Task: estimate the hybrid DFT (HSE06) result for VCu in P4/mmm (remark: doubtful).
Answer: N(E) within ~0.2 eV of EF 0.716 states/eV per atom